DFT results

DFT-PBEsol predicts that WCrCuAl₅ in P4/mmm (remark: doubtful: it includes the strain energy of another functional's geometry) has a formation energy of -0.1 eV per atom.
PET-OMat-S (machine-learned potential) predicts that K₄Na₄SiGe₃As₈ in C2 (-3.6% biaxial strain in the (001) plane) has an energy relative to the unstrained cell of 8.271 meV/atom and a mean in-plane stress, positive in tension of -1.342 GPa.
DFT-PBE predicts that HfSiC₂ in P3m1 has a formation energy of -0.1 eV per atom.
BLYP gives Mo₇CrN₈ in P3m1 a volume of 10 Å³ per atom.
rSCAN gives Fe₃Co₃Pt₂ in Pmmm (+1.5% uniaxial strain along [100]) a magnetic moment of 1.9 μB per atom.
AM05 predicts that LiPbSi in P6₃/mmc (remark: doubtful) has a density of states within about 0.2 eV of the Fermi level of 0.377 states/eV per atom.
DFT-PBEsol gives LiCd₂Al₂ in P4/nmm (remark: doubtful) a density of states within about 0.2 eV of the Fermi level of 0.358 states/eV per atom.
DFT-PBEsol predicts that HfNb₂N₃ in P4/mmm (at 6 GPa) has a theoretical band gap of 0.0 eV.
DFT-r2SCAN gives TaMnNiAl in F4̄3m a density of states at the Fermi level of 0.745 states/eV per atom and a mean Fermi velocity of 3.013 10⁵ m/s.
DFT-PBE gives Sn₃Si₂GeO₁₂ in P2 (at 2.5 GPa) a volume of 14 Å³ per atom.
rSCAN predicts that a 2D slab of CdZnCl₄ has a theoretical smallest direct gap of 4.809 eV.
DFT-r2SCAN gives Zr6FeTe2 in P-62m (+1.5% shear strain between [0001] and [11-20]) a theoretical band gap of 0.0 eV.
DFT-r2SCAN gives Sr₄ZrSn₃O₁₂ in Pmmm (at 2 GPa) an electron effective mass of 0.32 electron masses.
DFT-PBEsol gives Ba₃B₂As₄ in P2₁2₁2₁ (+1% biaxial strain in the (010) plane) a volume of 31 Å³ per atom.
DFT-PBEsol predicts that WB₄ in Immm (-0.75% biaxial strain in the (001) plane) has a density of states within about 0.2 eV of the Fermi level of 0.084 states/eV per atom, an energy relative to the unstrained cell of 2.087 meV/atom and a mean in-plane stress, positive in tension of -5.329 GPa.
DFT-PBE predicts that Ge2SiC in Pmm2 (+1% uniaxial strain along [010]) has a density of states within about 0.2 eV of the Fermi level of 0.224 states/eV per atom, a mean Fermi velocity of 9.041 10⁵ m/s, an energy relative to the unstrained cell of 0.750 meV/atom and a uniaxial stress, positive in tension of 1.489 GPa.
DFT-PBEsol gives TaNbCN in P4/mmm (remark: without LO-TO splitting) a highest zone-center phonon of 573 cm⁻¹.
MACE-MPA-0 (machine-learned potential) gives MgY2Te4 in P-6m2 (+2% biaxial strain in the (0001) plane) an energy relative to the unstrained cell of 5.936 meV/atom and a mean in-plane stress, positive in tension of 1.137 GPa.
MACE-MPA-0 (machine-learned potential) predicts that MnPtPd₂Fe₄ in Pmmm has a volume of 14 Å³ per atom.
In the lab, SnSe (Pnma) shows a smallest direct gap of 1.3 eV (bulk). DFT-HSE06 predicts that orthorhombic SnSe in Pnma has a theoretical smallest direct gap of 1.302 eV.
B3LYP gives rhodochrosite (MnCO3) in R-3c a magnetic moment of 0.0 μB per atom.
DFT-PBE gives Sc2S3 in C2/m (-0.5% uniaxial strain along [010]) an energy relative to the unstrained cell of 0.196 meV/atom and a uniaxial stress, positive in tension of -0.492 GPa.
RPBE+D3 gives NaBaIn₃P₄ in P4̄3m (remark: without LO-TO splitting) a highest zone-center phonon of 350 cm⁻¹.
GLLB-SC gives MgTe in Fm3̄m an electron effective mass of 0.26 electron masses.
r2SCAN+D3(BJ) predicts that Ga₅Al₃Se₈ in P3m1 (-1% biaxial strain in the (0001) plane) has a hole mass (harmonic mean over directions) of 0.445 m_e, an energy relative to the unstrained cell of 1.978 meV/atom and a mean in-plane stress, positive in tension of -1.308 GPa.
DFT-PBE gives YBr3 in Pm-3m a bulk modulus of 29 GPa.
DFT-r2SCAN predicts that GaAl2 in Cmcm has a volume of 16 Å³ per atom.
DFT-PBEsol gives a 2D slab of Al₂SeS a mean distance to the nearest neighbour of 2.380 Å, a height between the outermost atoms of 4.837 Å, a lattice constant a of 3.629 Å and a mean distance from the Al site to its 4 nearest neighbours of 2.431 Å.
rSCAN gives CaCu₂S₂ in I4/mmm a volume of 17 Å³ per atom.
DFT-PBE gives NbTi3O8 in C2/m (+1.5% biaxial strain in the (001) plane, other dimensions held) a largest spin moment on one atom of 0.201 μB, an energy relative to the unstrained cell of 6.757 meV/atom and a mean in-plane stress, positive in tension of 6.875 GPa.
DFT-PBEsol gives Ca3SiO in Pm-3m (remark: without LO-TO splitting) a highest zone-center phonon of 355 cm⁻¹.
DFT-PBEsol predicts that InGaZnO₄ in R3m (+2.4% biaxial strain in the (0001) plane) (remark: doubtful) has a static dielectric constant of 12.